First-principles data

Within PBEsol, tetragonal CaGaAlTe₄ (P4/nbm) is found to have an average electron effective mass of 0.22 m0.
monoclinic Mg₄NbPN₆ (Cm) was studied in optPBE-vdW (remark: doubtful), where its average electron effective mass equals 0.99 m0.
Within AM05, tetragonal zinc molybdate (ZnMoO₄) (I4₁/a) is found to have an average electron effective mass of 1.01 m0.
tetragonal YAsV₂O₈ (I4̄m2) was studied in rev-vdW-DF2+U, where its average electron effective mass equals 1.97 m0.
tetragonal ordered In₀.₄Ga₀.₆As₀.₈P₀.₂ (I4̄m2) was studied in HSE06, where its average electron effective mass equals 0.05 m0.
Within r2SCAN, tetragonal BGe₂P (I4̄2d) is found to have an average electron effective mass of 0.31 m0.
cubic LiScNiGe (F4̄3m) was studied in mBEEF, where its average electron effective mass equals 0.72 m0.
Within LDA, CaInAlCl4F2 (C2) is found to have an average electron effective mass of 1.13 m0.